{"compound": "Σ5 (001) twist grain boundary in bcc Mo", "method": "RPBE", "remark": "the same calculation in r2SCAN missed its lab check", "grain boundary energy [J/m²]": 2.021}
{"compound": "third transition state in the aqueous cleavage of the Si-O bond of Si(OH)3-OAl(OH)2(H2O) (a cluster model of a silicate of Al) by water", "system": "3 further explicit waters, in pure water, associative path; at this point: Si-O breaks", "method": "B3LYP-D4/C-PCM", "Si-O distance (bond to the leaving group) [Å]": 2.283, "magnitude of the imaginary frequency [cm-1]": 141}
{"compound": "amorphous Al2O3", "system": "reaction Al-O + H2S → Al-SH + H-O of one molecule with one Al-O bond, at one 1.82 Å bond picked as typical, with the attacked Al bonded to 5 O, and the leaving O to 3 Al at angles of 118° and 132° to the bond", "method": "PBE0-D3(BJ) on r2SCAN+rVV10 geometries", "remark": "a learned potential made the glass; the attacked bond doesn't fully break", "calculated gap of the cell at Γ (at the transition state) [eV]": 5.94, "calculated gap of the cell at Γ (in the product) [eV]": 5.32}
{"compound": "CCHCHC* → CHCHC* + C* on O-precovered Ir(111) (3.9 O/nm²)", "system": "1.03 nm² of surface per periodic cell", "method": "rev-vdW-DF2", "remark": "this method missed its lab check on clean surfaces' barriers", "activation barrier from the adsorbed reactant [eV]": 1.72, "reverse activation barrier from the separately adsorbed products [eV]": 0.84, "energy of the transition state less that on the clean surface, both relative to the gas [eV]": 0.53}